stannite-type Cu$_2$ZnSiS$_4$, n-type conduction
functional: HSE06+SOC
S (900 K, doping 1e+18 cm⁻³): -488 μV/K
S (900 K, doping 1e+19 cm⁻³): -297 μV/K
S (900 K, doping 1e+20 cm⁻³): -161 μV/K

rock-salt ZnO, valence-band holes
functional: r2SCAN+SOC
S (900 K, doping 1e+18 cm⁻³): 901 μV/K
S (900 K, doping 1e+19 cm⁻³): 704 μV/K
S (900 K, doping 1e+20 cm⁻³): 506 μV/K
S (900 K, doping 1e+21 cm⁻³): 308 μV/K

BaSi2O5 (Pnma), holes
functional: r2SCAN+SOC
remark: The holes are so heavy that they may hop rather than move in bands, which the calculation assumes
S (900 K, doping 1e+18 cm⁻³): 865 μV/K
S (900 K, doping 1e+19 cm⁻³): 667 μV/K
S (900 K, doping 1e+20 cm⁻³): 468 μV/K
S (900 K, doping 1e+21 cm⁻³): 272 μV/K

ZnBeGe$_2$N$_4$ (I-4, #82), n-type conduction
functional: r2SCAN+SOC
S (900 K, doping 1e+18 cm⁻³): -468 μV/K
S (900 K, doping 1e+19 cm⁻³): -274 μV/K
S (900 K, doping 1e+20 cm⁻³): -109 μV/K